Computed values

1. GaBNSb (Cm): DFT-HSE06 density of states within about 0.4 eV of the Fermi energy 0.080 states/eV per atom